Calculated properties

## Mn2BaSb2 (space group #139)
r2SCAN+rVV10 results
volume: 27.6 Å³/atom